First-principles data

C15 GdFe2 (Fd-3m)
functional: r2SCAN meta-GGA
cohesion energy: 4.45 eV/atom

Os₂Si₃ (Pbcn, no. 60)
functional: r2SCAN meta-GGA
cohesion energy: 6.50 eV/atom

YNiSi3 (Cmmm)
functional: r²SCAN+rVV10
cohesion energy: 5.47 eV/atom

face-centered cubic Pt
functional: r2SCAN meta-GGA
cohesion energy: 5.68 eV/atom
observed: cohesive energy = 564 kJ/mol (fcc)

rock-salt ZrN (Fm-3m)
functional: r2SCAN meta-GGA
cohesion energy: 7.17 eV/atom
observed: cohesive energy = 335 kcal/mol, or 7.26 eV per atom

phenacite-type Li₂MoO₄
functional: r²SCAN+rVV10
cohesion energy: 5.28 eV/atom

Cl₃Re (R3̄m, no. 166)
functional: r2SCAN meta-GGA
cohesion energy: 3.68 eV/atom
observed: cohesive energy = 3.65 eV per atom (heats of formation)

anti-La2O3-type Mg₃Sb₂
functional: r2SCAN meta-GGA
cohesion energy: 2.54 eV/atom

Sc₅Sn₃ (P6₃/mcm, no. 193)
functional: r2SCAN meta-GGA
cohesion energy: 4.47 eV/atom

Au₂Y (I4/mmm, no. 139)
functional: r²SCAN+rVV10
cohesion energy: 4.90 eV/atom

Tl2BiP2S7 (C2/c)
functional: r2SCAN meta-GGA
cohesion energy: 3.30 eV/atom

rock-salt OU
functional: r2SCAN meta-GGA
cohesion energy: 6.72 eV/atom

GdS₃Sc (Pnma, no. 62)
functional: r2SCAN meta-GGA
cohesion energy: 5.67 eV/atom

Cu (Fm-3m)
functional: r²SCAN+rVV10
cohesion energy: 4.13 eV/atom
observed: cohesive energy = 340 kJ/mol, or 3.52 eV per atom (heat of atomisation)

Ge₃La₅ (P6₃/mcm, no. 193)
functional: r²SCAN+rVV10
cohesion energy: 4.98 eV/atom

B3 BeTe
functional: r²SCAN+rVV10
cohesion energy: 3.66 eV/atom
observed: cohesive energy = 661 kJ/mol (heats of formation)

ilmenite NiO₃Ti (R3̄, no. 148)
functional: r2SCAN meta-GGA
cohesion energy: 6.03 eV/atom

Fe2MnGa (Fm-3m), on the r2SCAN structure
functional: RPA
cohesion energy: 3.51 eV/atom

Zn2GeO4 (R-3)
functional: r²SCAN+rVV10
cohesion energy: 4.46 eV/atom

orthorhombic Cl₂Pb
functional: r²SCAN+rVV10
cohesion energy: 3.37 eV/atom
observed: cohesive energy = 797.8 kJ/mol (298.15 K, atomisation enthalpy at 298 K)

O₃Tl₂ (Ia3̄, no. 206)
functional: r2SCAN meta-GGA
cohesion energy: 3.32 eV/atom
observed: cohesive energy = 3.12 eV per atom (heats of formation)

stibnite S₃Sb₂
functional: r2SCAN meta-GGA
cohesion energy: 3.09 eV/atom
observed: cohesive energy = 3.12 eV per atom (heats of formation)

B1 IRb
functional: r2SCAN meta-GGA
cohesion energy: 2.72 eV/atom
observed: cohesive energy = 123.6 kcal/mol (experimental atomization energy per formula unit)

B₅BaKO₉ (P2₁/c, no. 14)
functional: r²SCAN+rVV10
cohesion energy: 6.54 eV/atom

CeS (Fm-3m)
functional: r2SCAN meta-GGA
cohesion energy: 5.81 eV/atom
observed: cohesive energy = 288.83 kcal/mol

AlNiY (P6̄2m, no. 189)
functional: r²SCAN+rVV10
cohesion energy: 4.92 eV/atom

BiClTe (P6₃mc, no. 186)
functional: r²SCAN+rVV10
cohesion energy: 2.84 eV/atom

jacobsite (Fe₂MnO₄)
functional: r2SCAN meta-GGA
cohesion energy: 5.21 eV/atom

Ba₄O₁₀Ru₃ (Cmce, no. 64)
functional: r²SCAN+rVV10
cohesion energy: 5.61 eV/atom

CsLiO₄S (Pnma, no. 62)
functional: r2SCAN meta-GGA
cohesion energy: 4.43 eV/atom

MoB-type BW
functional: r2SCAN meta-GGA
cohesion energy: 7.45 eV/atom
observed: cohesive energy = 7.73 eV per atom (tetragonal, atomization energy from thermochemical data at 298 K)

CsH2PO4 (P21/m)
functional: r2SCAN meta-GGA
cohesion energy: 4.47 eV/atom